DFT results

Compound & Space group & Case & Method & Third-order anharmonic force in classically sampled thermal configurations as a percent of the harmonic force & Percent 4-phonon contribution to τ⁻¹ of heat-carrying phonons & off-diagonal contribution to lattice thermal conductivity in percent \\
\hline
Sr3GaP3 & #64 & absolute temperature 600 K & r2SCAN+rVV10 & 27 & 10 & 20 \\
InWO4 & #65 & absolute temperature 600 K & r2SCAN+U & 20 & 10 & 4 \\